Compound & System & Functional & Remark & Segregation energy from the same sort of site in bulk TiSi$_{2}$ (negative if bound) at the most stable site [eV] \\
\hline
B substituting for Si at the (011) twin boundary in C54 TiSi$_{2}$ & 0.88 solute atoms per square nanometre, a-axis shortest, c-axis longest & DFT (PBEsol) & not checked against measurements & -0.54 \\